Simulation summary

CaGeO3 perovskite [Pnma] by r²SCAN shifted to the HSE06 gap => photon energy at which the direct absorption coefficient reaches 1 μm⁻¹ 4.35 eV, computed absorption onset relative to the band gap 0.46 eV, photon energy at which the direct absorption coefficient reaches 10 μm⁻¹ 4.72 eV, direct-transition absorption coefficient α(589 nm) 0.00 per μm, ideal solar cell efficiency for a 0.5 μm thick absorber with direct absorption only 0.0 %
US2O9 [P-1] by r²SCAN shifted to the HSE06 gap => photon energy at which the direct absorption coefficient reaches 1 μm⁻¹ 4.70 eV, computed absorption onset relative to the band gap 0.06 eV, photon energy at which the direct absorption coefficient reaches 10 μm⁻¹ 4.94 eV, direct-transition absorption coefficient α(589 nm) 0.00 per μm, ideal solar cell efficiency for a 0.5 μm thick absorber with direct absorption only 0.0 %
Ba3Al2(HPO3)6 [R-3] by r²SCAN shifted to the HSE06 gap => photon energy at which the direct absorption coefficient reaches 1 μm⁻¹ 7.47 eV, computed absorption onset relative to the band gap 0.36 eV, photon energy at which the direct absorption coefficient reaches 10 μm⁻¹ 8.29 eV, direct-transition absorption coefficient α(589 nm) 0.00 per μm, ideal solar cell efficiency for a 0.5 μm thick absorber with direct absorption only 0.0 %
Na2PbV2O7 [R32] by r²SCAN shifted to the HSE06 gap => photon energy at which the direct absorption coefficient reaches 1 μm⁻¹ 4.36 eV, computed absorption onset relative to the band gap 0.16 eV, photon energy at which the direct absorption coefficient reaches 10 μm⁻¹ 4.45 eV, direct-transition absorption coefficient α(589 nm) 0.00 per μm, ideal solar cell efficiency for a 0.5 μm thick absorber with direct absorption only 0.0 %
K4HBrCl2 [P2/m] by r²SCAN+rVV10 shifted to the HSE06 gap => photon energy at which the direct absorption coefficient reaches 1 μm⁻¹ 5.10 eV, computed absorption onset relative to the band gap 0.19 eV, photon energy at which the direct absorption coefficient reaches 10 μm⁻¹ 5.26 eV, direct-transition absorption coefficient α(589 nm) 0.00 per μm, ideal solar cell efficiency for a 0.5 μm thick absorber with direct absorption only 0.0 %
CsCaRhF6 [Imma] by r²SCAN shifted to the HSE06 gap => photon energy at which the direct absorption coefficient reaches 1 μm⁻¹ 3.62 eV, computed absorption onset relative to the band gap 0.26 eV, photon energy at which the direct absorption coefficient reaches 10 μm⁻¹ 3.90 eV, direct-transition absorption coefficient α(589 nm) 0.00 per μm, ideal solar cell efficiency for a 0.5 μm thick absorber with direct absorption only 0.7 %
Na3TbBi2S6 [C2/m] by r²SCAN shifted to the HSE06 gap (remark: 4f levels left out) => photon energy at which the direct absorption coefficient reaches 1 μm⁻¹ 3.30 eV, computed absorption onset relative to the band gap 0.51 eV, photon energy at which the direct absorption coefficient reaches 10 μm⁻¹ 3.40 eV, direct-transition absorption coefficient α(589 nm) 0.00 per μm, ideal solar cell efficiency for a 0.5 μm thick absorber with direct absorption only 2.3 %
Cs2LiLaI6 [P-3m1] by r²SCAN+rVV10 shifted to the HSE06 gap => photon energy at which the direct absorption coefficient reaches 1 μm⁻¹ 4.17 eV, computed absorption onset relative to the band gap 0.25 eV, photon energy at which the direct absorption coefficient reaches 10 μm⁻¹ 4.31 eV, direct-transition absorption coefficient α(589 nm) 0.00 per μm, ideal solar cell efficiency for a 0.5 μm thick absorber with direct absorption only 0.0 %
Na2TlNpCl6 [R3] by r²SCAN+rVV10 shifted to the HSE06 gap => photon energy at which the direct absorption coefficient reaches 1 μm⁻¹ 4.88 eV, computed absorption onset relative to the band gap 1.05 eV, photon energy at which the direct absorption coefficient reaches 10 μm⁻¹ 5.07 eV, direct-transition absorption coefficient α(589 nm) 0.00 per μm, ideal solar cell efficiency for a 0.5 μm thick absorber with direct absorption only 0.0 %
C12H10N2O5 [P-1] by r²SCAN+rVV10 shifted to the HSE06 gap => photon energy at which the direct absorption coefficient reaches 1 μm⁻¹ 3.30 eV, computed absorption onset relative to the band gap 0.01 eV, photon energy at which the direct absorption coefficient reaches 10 μm⁻¹ 3.30 eV, direct-transition absorption coefficient α(589 nm) 0.00 per μm, ideal solar cell efficiency for a 0.5 μm thick absorber with direct absorption only 2.3 %
BaCa2Y6O12 [P-6] by r²SCAN shifted to the HSE06 gap => photon energy at which the direct absorption coefficient reaches 1 μm⁻¹ 5.21 eV, computed absorption onset relative to the band gap 0.62 eV, photon energy at which the direct absorption coefficient reaches 10 μm⁻¹ 6.33 eV, direct-transition absorption coefficient α(589 nm) 0.00 per μm, ideal solar cell efficiency for a 0.5 μm thick absorber with direct absorption only 0.0 %
paraelectric strontium bismuth tantalum oxide [I4/mmm] by r²SCAN shifted to the HSE06 gap + SOC => photon energy at which the direct absorption coefficient reaches 1 μm⁻¹ 3.67 eV, computed absorption onset relative to the band gap 0.51 eV, photon energy at which the direct absorption coefficient reaches 10 μm⁻¹ 4.30 eV, direct-transition absorption coefficient α(589 nm) 0.00 per μm, ideal solar cell efficiency for a 0.5 μm thick absorber with direct absorption only 0.6 %